First-principles data

Crystal  Space group  Case  Method  Remark  Result  measured
Pt4Ag5  I4/mmm, #139  -  DFT (PBEsol)  -  density of states within about 0.4 eV of the Fermi energy 0.709 states/eV per atom  -
Hf2Ti3CN4  I4mm, #107  (110) face, 6.5 Å film  DFT (r2SCAN)  -  mean nearest-neighbor separation 2.103 angstrom; slab thickness d between the centres of the outermost atoms 4.584 angstrom; minimum nearest-neighbour distance 1.980 angstrom  -
Ni3In  I4/mmm, #139  -  DFT (PBEsol)  doubtful: the average over energy may be far from the value at the Fermi level itself, and can even change the other way  density of states within about 0.2 eV of the Fermi energy 1.368 states/eV per atom  -
Sr5AgZn4  P4/mmm  -  hybrid DFT (HSE06)  -  density of states within about 0.2 eV of the Fermi energy 0.613 states/eV per atom  -
CaPd2GeSi  P4/nmm, #129  neutral palladium vacancy defect (5-fold site), 30-atom cell  DFT (r2SCAN)  -  density of states within about 0.4 eV of the Fermi energy 0.446 states/eV per atom  -
CuSnBiSe3  P2_1/m, #11  (010) face, 8.1 Å film  hybrid DFT (HSE06)  -  calculated minimum direct energy gap 1.220 eV  -
TiSi7C8  Cm  neutral C-on-Si antisite (site 5 of 7), 64-atom cell, from the pure elements  hybrid DFT (HSE06)  -  defect formation enthalpy ΔH_f 4.03 eV  -
ditantalum pentoxide  Cmmm, #65  molybdenum atom occupying a tantalum lattice site, 12.5% Mo  hybrid DFT (HSE06)  doubtful: the cells may differ in a second way, such as a distortion that only some of them made, so their differences needn't come from the stated change  calculated largest gap near E_F 2.180 eV; calculated occupied-unoccupied gap 2.180 eV  undoped Ta2O5 (phase not stated): band gap = 4.0 eV